optB88-vdW//rev-vdW-DF2 predicts that hydrogen transfer from CHNH2* to the Sc/Si-terminated ScSi(010) surface (c < a < b axis convention) to give CHNH* and H* (remark: the same calculation in rev-vdW-DF2 missed its lab check) has a transition-state energy relative to the adsorbed reactant of 0.83 eV.
r²SCAN+rVV10//rev-vdW-DF2 gives the reaction RuO(cymene)* → Ru(cymene)* + O* on Ru(0001) (cymene: p-cymene) (remark: the same calculation in rev-vdW-DF2 missed its lab check) a transition-state energy relative to the adsorbed reactant of 0.18 eV.
r²SCAN+rVV10//rev-vdW-DF2 gives splitting of CH2CO* into co-products CH2* and CO* on the (211) face of rhodium (remark: the same calculation in rev-vdW-DF2 missed its lab check; the slab's lower magnetic state isn't used) a transition-state energy relative to the adsorbed reactant of 0.47 eV and a transition-state energy relative to the gas-phase reactant of -2.00 eV.
rev-vdW-DF2 predicts that the reaction CH3NH2* → CH2NH2* + H* on Si-terminated NiSi2(111) (remark: this method missed its lab check) has a transition-state energy relative to the adsorbed reactant of 2.02 eV and a transition-state energy relative to the gas-phase reactant of 0.94 eV.
RPBE//rev-vdW-DF2 gives hydrogen loss from adsorbed MoO(OH) (MoO(OH)* → MoO2* + H*) on the Mo/Si-terminated (110) slab of tetragonal MoSi2 a transition-state energy relative to the adsorbed reactant of 0.91 eV.
optB88-vdW//rev-vdW-DF2 gives the reaction Ti(CH3CH(CH3)OH)N* → TiN* + CH3CH(CH3)OH* on N/Ti-terminated TiN(100) (remark: the same calculation in rev-vdW-DF2 missed its lab check) a transition-state energy relative to the adsorbed reactant of 0.46 eV.
rev-vdW-DF2 predicts that the dissociation step CH2NH(ad) → CH2(ad) + NH(ad) on β-Mo2N(001) with mixed Mo/N termination (remark: this method missed its lab check) has a transition-state energy relative to the adsorbed reactant of 1.61 eV and a transition-state energy relative to the gas-phase reactant of -0.92 eV.
optB88-vdW//rev-vdW-DF2 predicts that the cleavage of chain-like *C6 into 2 *CCC on the Si-terminated (10-12) facet of TaSi2 (chain-C6: a chain of bare carbon atoms) (remark: the same calculation in rev-vdW-DF2 missed its lab check; the surface itself rearranges; a much lower path may exist) has a transition-state energy relative to the adsorbed reactant of 1.61 eV.
rev-vdW-DF2 gives the reaction H2* → 2 H* on Ru/Si-terminated CsCl-type RuSi(110) (remark: this method missed its lab check) a transition-state energy relative to the adsorbed reactant of 0.09 eV and a transition-state energy relative to the gas-phase reactant of -0.25 eV.
optB88-vdW//rev-vdW-DF2 gives the reaction Cu(acac)* → Cu(CH3C(O)CHC(CH2)O)* + H* on Al-terminated θ-CuAl2(001) (acac: acetylacetonate) (remark: the same calculation in rev-vdW-DF2 missed its lab check; the surface itself rearranges) a transition-state energy relative to the adsorbed reactant of 1.51 eV.
optB88-vdW//rev-vdW-DF2 predicts that the splitting of surface-bound SiH2SiH2 into 2 surface-bound SiH2 fragments on silicon-terminated Mo5Si3(110) (remark: the same calculation in rev-vdW-DF2 missed its lab check; the saddle has no imaginary mode on a rigid slab) has a transition-state energy relative to the adsorbed reactant of 0.37 eV.
optB88-vdW//rev-vdW-DF2 gives the dissociation of adsorbed AlH(CH2CHCH2) into adsorbed Al(CH2CHCH2) and H on the Al/Ni-terminated NiAl(110) surface (remark: the same calculation in rev-vdW-DF2 missed its lab check) a transition-state energy relative to the adsorbed reactant of 0.11 eV.
RPBE//rev-vdW-DF2 gives the reaction Co(iPr-amd)2* → Co(iPr-amd)* + iPr-amd* on Co/Si-terminated CoSi(100) (iPr-amd: N,N'-diisopropylacetamidinate) (remark: close to its periodic image, so may depend on the cell's size; may be bound too weakly, as this method favours another spin; the barrier may be far too high, as the path may not begin at the reactant's lowest pose; only an estimate, as no saddle converged) a transition-state energy relative to the adsorbed reactant of 1.26 eV.
RPBE//rev-vdW-DF2 predicts that the reaction Hf(HN(CH3)2)(N(CH3)2)2(NH)* → Hf(N(CH3)2)2(NH)* + HN(CH3)2* on Hf/N-terminated HfN(100) (remark: the program warned about an electronic state) has a transition-state energy relative to the adsorbed reactant of 1.29 eV.
r²SCAN+rVV10//rev-vdW-DF2 predicts that HI* → H* + I* on Mo(110) (remark: the same calculation in rev-vdW-DF2 missed its lab check; the saddle is mainly another motion than the bond's breaking) has a transition-state energy relative to the adsorbed reactant of 0.01 eV and a transition-state energy relative to the gas-phase reactant of -0.99 eV.
optB88-vdW//rev-vdW-DF2 gives the reaction AlI3* → AlI2* + I* on Al/Co-terminated CoAl(110) (remark: the same calculation in rev-vdW-DF2 missed its lab check; an adsorbate has partly split; it probably has a faster way to split) a transition-state energy relative to the adsorbed reactant of 0.08 eV.
r²SCAN+rVV10//rev-vdW-DF2 predicts that the fragmentation of Ir(211)-bound SiH2OC(CF3)(CHC(CF3)(O)) into SiH2 and hexafluoroacetylacetonate (hfac) adsorbates (hfac: hexafluoroacetylacetonate) (remark: the same calculation in rev-vdW-DF2 missed its lab check; a pose with a barely broken bond is lower) has a transition-state energy relative to the adsorbed reactant of 1.21 eV.
RPBE//rev-vdW-DF2 predicts that the reaction Al(hfac)(CH3)* → Al(hfac)* + CH3* on Cu(111) (hfac: hexafluoroacetylacetonate) has a transition-state energy relative to the adsorbed reactant of 0.72 eV.
r²SCAN+rVV10//rev-vdW-DF2 gives the fragmentation of adsorbed SiH2N(CH3)2 into N(CH3)2 and SiH2 adspecies on Si-terminated Mo3Si(110) (remark: the same calculation in rev-vdW-DF2 missed its lab check; further bonds break past the saddle) a transition-state energy relative to the adsorbed reactant of 0.79 eV.
optB88-vdW//rev-vdW-DF2 predicts that the scission of surface-bound HCl into adsorbed Cl and H on the Si-terminated (011) plane of PtSi (Miller indices referred to axes with b < a < c) (remark: the same calculation in rev-vdW-DF2 missed its lab check) has a transition-state energy relative to the adsorbed reactant of 0.18 eV and a transition-state energy relative to the gas-phase reactant of -0.10 eV.
optB88-vdW//rev-vdW-DF2 predicts that the fragmentation of adsorbed AlH(CH3)2Cl into AlH(CH3)Cl and CH3 adspecies on Al-terminated Al3Ti(110) (remark: the same calculation in rev-vdW-DF2 missed its lab check; the saddle is mainly another motion than the bond's breaking) has a transition-state energy relative to the adsorbed reactant of 0.30 eV.
r²SCAN+rVV10//rev-vdW-DF2 gives the elementary step SiF2N(CH3)2* + * → N(CH3)2* + SiF2* on tetragonal WSi2(112) with Si termination (remark: the same calculation in rev-vdW-DF2 missed its lab check) a transition-state energy relative to the adsorbed reactant of 0.83 eV.
RPBE//rev-vdW-DF2 gives the dissociation of CH2CCH2* into CH2CCH* and H* on N-terminated ε-TaN(10-11) a transition-state energy relative to the adsorbed reactant of 0.46 eV and a transition-state energy relative to the gas-phase reactant of -1.87 eV.
r²SCAN+rVV10//rev-vdW-DF2 predicts that the surface reaction SiI2N(CH3)2_ads → N(CH3)2_ads + SiI2_ads on C54 TiSi2(111), Si termination (remark: the same calculation in rev-vdW-DF2 missed its lab check) has a transition-state energy relative to the adsorbed reactant of 0.64 eV.